Computed values

| crystal | system | functional | remark | result |
|---|---|---|---|---|
| substitutional Cu at a lattice site 0.7 Å below the stepped Mo(321) surface | - | RPBE on rescaled rev-vdW-DF2 geometries | the same calculation in rev-vdW-DF2 missed its lab check on pure metals | reaction energy ΔE for host + Cu(s) → Cu-substituted host + Mo(s) 0.23 eV; segregation energy relative to the equivalent site 4.0 Å below the surface (negative if this site is favored) -0.84 eV |
| Ni in place of one W atom 1.5 Å below the W(100) surface | - | rev-vdW-DF2 | this method missed its lab check on pure metals | ΔE_subst with ferromagnetic Ni(s) as source and W(s) as sink 0.74 eV; segregation energy relative to the equivalent site 4.6 Å below the surface (negative if this site is favored) -0.41 eV |
| Mg in place of one Co atom 0.7 Å below the Si-terminated CoSi2(111) surface | Mg relaxes off the site | r²SCAN+rVV10 on rescaled rev-vdW-DF2 geometries | the same calculation in rev-vdW-DF2 missed its lab check on pure metals; the thin clean slab is slightly more stable with its upper planes slid | substitution energy of Mg for Co relative to solid Mg and ferromagnetic bulk Co 1.08 eV |
| B_Si in CoSi(100) (Co/Si-terminated, site depth 0.6 Å) | - | rev-vdW-DF2 | this method missed its lab check on pure metals; the clean slab may be magnetic | substitutional incorporation energy (B source: gaseous BH3 minus 3/2 H2, Si sink: crystalline Si) 0.58 eV |
| substitutional Ir on the W site in amorphous W2N | mean over sites | r2SCAN | not checked against measurements; a learned potential made the glass | substitutional defect formation energy (bulk Ir and bulk W reservoirs) -0.57 eV |
| W in place of one Al atom in the top plane of the Al-terminated Al3Ta(110) surface | - | rev-vdW-DF2 | this method missed its lab check on pure metals | reaction energy ΔE for host + W(s) → W-substituted host + Al(s) 2.70 eV; segregation energy relative to the equivalent site 5.3 Å below the surface (negative if this site is favored) 0.86 eV |
| Ge in place of one Ir atom 0.3 Å below the Al/Ir-terminated IrAl(110) surface | - | rev-vdW-DF2 | this method missed its lab check on pure metals | reaction energy ΔE for host + Ge(s) → Ge-substituted host + Ir(s) 0.85 eV; segregation energy relative to the equivalent site 4.4 Å below the surface (negative if this site is favored) -2.41 eV |
| one Al dopant at a first-layer Nb lattice site of the Nb(110) slab | - | RPBE on rescaled rev-vdW-DF2 geometries | the same calculation in rev-vdW-DF2 missed its lab check on pure metals | reaction energy ΔE for host + Al(s) → Al-substituted host + Nb(s) -0.94 eV; segregation energy relative to the equivalent site 4.6 Å below the surface (negative if this site is favored) -0.25 eV |
| one magnesium atom incorporated on the aluminum sublattice of RhAl at 2.2 Å below the Al/Rh-terminated (110) face | - | RPBE on rescaled rev-vdW-DF2 geometries | the same calculation in rev-vdW-DF2 missed its lab check on pure metals | reaction energy ΔE for host + Mg(s) → Mg-substituted host + Al(s) 0.98 eV; segregation energy relative to the equivalent site 4.3 Å below the surface (negative if this site is favored) 0.19 eV |
| one titanium atom incorporated on the aluminum sublattice of NiAl at 4.2 Å below the Al/Ni-terminated (110) face | - | r²SCAN+rVV10 on rescaled rev-vdW-DF2 geometries | the same calculation in rev-vdW-DF2 missed its lab check on pure metals | reaction energy ΔE for host + Ti(s) → Ti-substituted host + Al(s) 0.49 eV |
| Ir(100) slab with a single N-for-Ir substitution at 3.8 Å depth | N relaxes off the site | r²SCAN+rVV10 on rescaled rev-vdW-DF2 geometries | the same calculation in rev-vdW-DF2 missed its lab check on pure metals; the real surface reconstructs, unlike this one | substitutional incorporation energy (N source: gaseous NH3 minus 3/2 H2, Ir sink: crystalline Ir) 4.94 eV |
| Br-substituted NiSi2(111) (Si-terminated, one Si → Br, site depth 1.4 Å) | Br relaxes off the site | r²SCAN+rVV10 on rescaled rev-vdW-DF2 geometries | the same calculation in rev-vdW-DF2 missed its lab check on pure metals; metastable, as the impurity lies over 1 eV lower away from the site | Br-for-Si substitutional energy with μ(Br) = E(HBr, gas) − ½E(H2, gas) and μ(Si) = E(solid Si) per atom 3.56 eV; segregation energy relative to the equivalent site 4.6 Å below the surface (negative if this site is favored) -0.37 eV |
| one As dopant at a first-layer Cu lattice site of the Cu(100) slab | - | BEEF-vdW on rescaled rev-vdW-DF2 geometries | the same calculation in rev-vdW-DF2 missed its lab check on pure metals | substitutional incorporation energy (As source: gaseous AsH3 minus 3/2 H2, Cu sink: crystalline Cu) -1.34 eV; segregation energy relative to the equivalent site 5.4 Å below the surface (negative if this site is favored) -0.82 eV |
| one Pt dopant at a first-layer Rh lattice site of the Rh(110) slab | - | RPBE on rescaled rev-vdW-DF2 geometries | the same calculation in rev-vdW-DF2 missed its lab check on pure metals; run without spin, though it may be magnetic | reaction energy ΔE for host + Pt(s) → Pt-substituted host + Rh(s) -0.36 eV; segregation energy relative to the equivalent site 5.2 Å below the surface (negative if this site is favored) -0.31 eV |
| single Si-on-Ni antisite defect 1.6 Å under the NiSi(010) surface with Ni/Si termination | axes b < a < c | RPBE on rescaled rev-vdW-DF2 geometries | the same calculation in rev-vdW-DF2 missed its lab check on pure metals; metastable, as a structure with a displaced host atom lies lower | substitution energy of Si for Ni relative to solid Si and ferromagnetic bulk Ni 1.80 eV; segregation energy relative to the equivalent site 5.0 Å below the surface (negative if this site is favored) -0.67 eV |
| Si-terminated tetragonal MoSi2(112) surface with one Si atom at 4.4 Å depth replaced by I | - | r²SCAN+rVV10 on rescaled rev-vdW-DF2 geometries | the same calculation in rev-vdW-DF2 missed its lab check on pure metals | I-for-Si substitutional energy with μ(I) = E(HI, gas) − ½E(H2, gas) and μ(Si) = E(solid Si) per atom 4.14 eV |